We ran r2SCAN+rVV10 on the etch step (*Si)GeCl3 + Cl2(g) → *SiCl + GeCl4(g) (Cl2 breaking the last Ge-Si back bond; once the site has reacted with 2 Cl2; Ge in place of the reacting Si atom) on Si(100) 2×1 with both atoms of every dimer bearing one Cl (simulation cell with a 1.18 nm² cross-section parallel to the surface) (remark: not checked against measurements; includes the strain of a crowded layer) and found that its reaction energy (from the separated reactants to the separated products) is -3.75 eV.
When the silylation channel of the gas-phase MoOF4 + Si2H6 reaction leading to MoO(SiH3)F3 + SiH3F is calculated with PBE0-D3(BJ) on a saddle from the learned potential OrbMol-v2 (remark: not checked against measurements; DFT didn't confirm this saddle), the transition-state electronic energy relative to the separated reactants (singlet path) is 119.7 kJ/mol.